First-principles data

formula  space group  theory  result
Na6FeCl8  Fm-3m  a test of r2SCAN+U's magnetic order (no splitting calculated)  average altermagnetic splitting ⟨ΔE⟩ from HSE06 0.000 eV
Ba$_2$SrSi$_3$O$_9$  P6$_3$/m  r²SCAN  calculated smallest valence-to-conduction band separation at the same k-point 4.98 eV